KAgBr2 (space group Pmmm), (3+3) SL by PBEsol → average bond length from Ag to its 6 closest atoms 2.922 Å
RbK2Cu3P2 (space group R-3m) by r2SCAN → atomic volume 23.7 Å³ per atom